Calculated properties

- ScRhPd2 [P4/mmm]: DFT (PBEsol) near-Fermi-level density of states (DOS, window half-width ≈ 0.2 eV) 1.023 states/eV per atom, ⟨v<sub>F</sub>⟩ 3.344 10⁵ m/s, modulus of rigidity (Hill average) 77.12 GPa, VRH Young's modulus 202.7 GPa, elastic modulus C<sub>11</sub> 248.9 GPa, elastic modulus C<sub>12</sub> 145.8 GPa
- MgZnTl<sub>2</sub>F<sub>6</sub> [Fm-3m, No. 225]: DFT (r2SCAN) (remark: without LO-TO splitting) highest-frequency Γ mode without LO–TO splitting 463 1/cm
- Rb<sub>2</sub>LiRhF<sub>6</sub> [Fm-3m, No. 225]: PET-OMat-S+D3(BJ) (machine-learned potential) lowest optical phonon frequency at Γ (imaginary shown as negative) 98.60 1/cm
- WMo<sub>2</sub> [Cmme, No. 67]: hybrid DFT (HSE06) near-Fermi-level density of states (DOS, window half-width ≈ 0.2 eV) 0.390 states/eV per atom
- Zr<sub>3</sub>MoCu<sub>2</sub> [P4/mmm, No. 123]: mBEEF (remark: doubtful: it includes the strain energy of another functional's geometry) heat of formation -0.1 eV atom⁻¹
- MgLaNO [Pmc2<sub>1</sub>, No. 26]: DFT (PBEsol) bulk elastic modulus 85 GPa
- Ba4SSe3 [R-3m]: rev-vdW-DF2 (remark: doubtful: it includes the strain energy of another functional's geometry) heat of formation -2.2 eV atom⁻¹
- MoRu<sub>3</sub>Ge<sub>2</sub> [P4/mmm, No. 123]: SG4 (remark: without LO-TO splitting) highest-frequency Γ mode without LO–TO splitting 267 1/cm
- La<sub>2</sub>Zn<sub>2</sub>I [P-6m2, No. 187]: MACE-MPA-0 (machine-learned potential) average volume per atom 29 A^3/atom
- LaInSi<sub>2</sub> [P-3m1, No. 164], -4.5% biaxial strain in the (11-20) plane: DFT (PBEsol) (remark: without LO-TO splitting) highest-frequency Γ mode without LO–TO splitting 364 1/cm
- B<sub>7</sub>P<sub>2</sub>Bi<sub>3</sub>Sb<sub>2</sub> [R3m, No. 160]: DFT (r2SCAN) a-axis lattice constant 3.652 angstrom, c-axis lattice parameter 62.75 angstrom, calculated density 6.930 g/cm3, mean nearest-neighbor separation 2.159 angstrom, distance from bismuth to the closest atom in its first coordination shell 2.281 angstrom, maximum first-shell bond length around bismuth 2.393 angstrom
- AuCu2Sn [I-4m2]: mBEEF (remark: doubtful: it includes the strain energy of another functional's geometry) heat of formation -0.1 eV atom⁻¹
- B<sub>2</sub>NP [P-4m2, No. 115]: DFT (PBEsol) elastic modulus C<sub>33</sub> 505.0 GPa, elastic modulus C<sub>44</sub> 249.3 GPa, ν<sub>VRH</sub> 0.146, hardness (Vickers, empirical estimate) 32.46 GPa, polycrystalline longitudinal sound velocity 12.71 km/s, shear sound speed (polycrystalline) 8.181 km/s
- BaCdOS [P6<sub>3</sub>mc, No. 186]: DFT (r2SCAN) calculated smallest direct gap 2.391 eV
- MnCoPtNi [Pmmm], +1.5% biaxial strain in the (001) plane, other dimensions held: MACE-MPA-0 (machine-learned potential) lowest optical phonon frequency at Γ (imaginary shown as negative) 136.3 1/cm
- SrZnO<sub>2</sub> [Pnma, No. 62]: PET-MAD-S 1.6+D3(BJ) (machine-learned potential) lowest optical phonon frequency at Γ (imaginary shown as negative) 40.24 1/cm
- Sc<sub>2</sub>CuAgSe<sub>4</sub> [Cm, No. 8]: DFT (LDA) calculated smallest direct gap 0.700 eV
- In2BP3 [I-4m2]: DFT (PBEsol) modulus of rigidity (Hill average) 40.27 GPa, VRH Young's modulus 104.5 GPa, elastic modulus C<sub>11</sub> 141.0 GPa, elastic modulus C<sub>12</sub> 39.89 GPa, elastic modulus C<sub>13</sub> 65.17 GPa
- Pd<sub>2</sub>Cd<sub>5</sub>Au [Cmmm, No. 65]: r²SCAN+SOC average volume per atom 18 A^3/atom
- Cr<sub>3</sub>Si [Fm-3m, No. 225], -1.6% uniaxial strain along [001]: DFT (r2SCAN) (remark: doubtful; without LO-TO splitting) highest-frequency Γ mode without LO–TO splitting 365 1/cm
- Al₂GaInP₄ [Pmm2]: GFN1-xTB (tight binding) average volume per atom 23 A^3/atom
- Cd<sub>2</sub>GeSiAs<sub>4</sub> [I-42m, No. 121]: DFT (PBEsol) bulk elastic modulus 62 GPa
- MoFe<sub>3</sub>Si<sub>2</sub> [P4/mmm, No. 123], +1.6% uniaxial strain along [001], other dimensions held: DFT (r2SCAN) lowest optical phonon frequency at Γ (imaginary shown as negative) 142.4 1/cm
- BeCdGeOS₃ [No. 1]: DFT (r2SCAN) average volume per atom 19 A^3/atom
- SnPb3Ge4 [P3m1]: hybrid DFT (HSE06) calculated band gap 0.0 eV
- RaAuSeF [P4/nmm, No. 129], -1% biaxial strain in the (110) plane: DFT (r2SCAN) lowest optical phonon frequency at Γ (imaginary shown as negative) -67.10 1/cm
- BaAu<sub>2</sub>As<sub>2</sub> [P2<sub>1</sub>/m, No. 11]: DFT (PBEsol) mean nearest-neighbor separation 2.763 angstrom, a-axis lattice constant 4.706 angstrom, b 4.645 angstrom, c-axis lattice parameter 10.25 angstrom, angle between the a and c axes of the conventional cell 90.37 degrees, average first-shell bond length around the As site 2.662 angstrom
- Hf<sub>3</sub>TaO [Pm-3m, No. 221]: DFT (PBEsol) ν<sub>VRH</sub> 0.283, polycrystalline longitudinal sound velocity 4.500 km/s, shear sound speed (polycrystalline) 2.477 km/s, Debye temperature from elastic wave velocities 319.3 K
- CdZn<sub>4</sub>SeTe<sub>4</sub> [R3m, No. 160]: DFT (r2SCAN) hole effective mass m<sub>h</sub>* harmonically averaged over directions 0.285 m₀
- CoMn<sub>3</sub>Ni<sub>4</sub> [P4/mmm, No. 123], +2.4% uniaxial strain along [110], other dimensions held: DFT (LDA) (remark: not the ground state) magnetic moment per atom 0.9 μB/atom
- Zr2C [Fd-3m], on the lattice of Ti2C: DFT (r2SCAN) calculated band gap 0.0 eV
- Na2LiRhH6 [Fm-3m]: DFT (PBEsol) average electron effective mass 0.68 m₀